Calculated properties

* rhombohedral magnesium cadmium zinc oxide MgCdZn3O5 (R3m): DFT (PBEsol) c13 91.74 GPa, c33 226.7 GPa, c44 23.59 GPa, Poisson's ratio (Voigt–Reuss–Hill average) 0.384, polycrystalline longitudinal sound velocity 5.602 km/s, polycrystalline shear wave velocity 2.433 km/s
* monoclinic scandium bismuth oxide ScBiO4 (P2/c): TPSS (remark: doubtful: it includes the strain energy of another functional's geometry) ΔHf -2.0 eV per atom
* monoclinic V-Ni compound V5Ni (P2/m): BEEF-vdW density of electronic states g(E) within roughly 0.2 eV on either side of the Fermi level 1.317 states/eV per atom
* orthorhombic calcium iron oxide Ca3Fe2O5 (Immm): DFT (PBEsol) (remark: doubtful) frequency of the lowest Γ-point optical mode (negative values denote imaginary frequencies) 113.5 cm-1
* tetragonal Pd-Cd compound Pd3Cd2 (I4/mmm): hybrid DFT (HSE06) calculated band gap 0.0 eV
* rhombohedral Al2Ga2P3Sb (R3m): DFT (r2SCAN) ΔHf -0.5 eV per atom
* NiGeO3 (R3c), on the lattice of NiSnO3: DFT (r2SCAN) mean nearest-neighbor separation 1.915 Å, mean Ge-site bond distance (CN = 6) 2.041 Å
* monoclinic SSe2SnTeZn3 (Cm): PET-MAD-S 1.6 (machine-learned potential) ΔHf -0.6 eV per atom
* monoclinic magnesium cadmium mercury telluride MgCdHg2Te4 (Cm): DFT (PBEsol) frequency of the lowest Γ-point optical mode (negative values denote imaginary frequencies) 21.98 cm-1
* tetragonal Ag-Hf-Ti compound AgHf2Ti (P4/mmm): DFT (r2SCAN) ΔHf 0.0 eV per atom
* cubic As3B4P (P-43m): RPA@r²SCAN ΔHf -0.2 eV per atom
* tetragonal Ba-Zn compound Ba4Zn (I4/m): HSEsol volume 49 A^3/atom
* tetragonal GeMgSe4Zn (I-4): DFT (PBEsol) calculated band gap 1.8 eV
* orthorhombic Mn-Fe-Pb compound MnFe2Pb3 (Cmmm): HSE03 volume 22 A^3/atom
* rutile SnO2 (P42/mnm), at 10 GPa: DFT (PBEsol) (remark: without LO-TO splitting) maximum zone-center phonon frequency (no LO-TO splitting) 793 cm-1 [experimental value: SnO2 (rutile, P42/mnm) at ambient pressure: highest zone-centre phonon = 777 cm⁻¹ (single crystal, B2g mode)]
* monoclinic CdS2Se2Zn3 (Pm): HISS B0 70 GPa